Q: What does r²SCAN give for hexagonal ZnS (space group P6222) (temperature: 600, doping: 20)?
A: The complexity factor with 10²⁰ electrons per cm³ at 600 K is 1.2, the ratio of the best axis's peak power factor with electrons at 600 K to the worst axis's at that doping is 2.6, the complexity factor with 10²⁰ holes per cm³ at 600 K is 3.0 and the ratio of the best axis's peak power factor with holes at 600 K to the worst axis's at that doping is 4.7.